According to PBE, Mg6P2SbAs (C2/m) (remark: doubtful: the cell and its end members may not have kept one structure) has a ΔH_mix relative to Mg3PAs (Cmme) and Mg3PSb (Cmme) of 2.081 meV per atom.